Simulation summary

When the (10-11) surface of α-MoB2 in P6/mmm (8.2 Å film) is calculated with PET-OMat-S (machine-learned potential), the surface energy is 0.94 J/m².

We ran GGA-PBE on Ge on the Sb site in Al1 As2 Ga2 Sb1 in Cm, No. 8 (on 1 of 6 sublattice sites) and found that its lattice constant a is 13.81 Å, its lattice constant b is 4.124 Å, its lattice constant c is 5.919 Å, its mean distance from the doped site to its 4 nearest neighbours is 2.494 Å and its change in volume per atom is -1.251 %.